Within r²SCAN, Ca₂Pt₉Al₁₆ in Immm is found to have a partial DOS of Ca 3d states at E_F per eV and Ca atom of 0.40, a partial DOS of Pt 5d states at E_F per eV and Pt atom of 0.17 and a partial DOS of Al 3p states at E_F per eV and Al atom of 0.28.

Within r²SCAN, YPd₁₂Sn₃ in P4/mmm is found to have a partial DOS of Y 4d states at E_F per eV and Y atom of 0.15, a partial DOS of Pd 4d states at E_F per eV and Pd atom of 0.083, a partial DOS of Sn 5s states at E_F per eV and Sn atom of 0.014 and a partial DOS of Sn 5p states at E_F per eV and Sn atom of 0.12.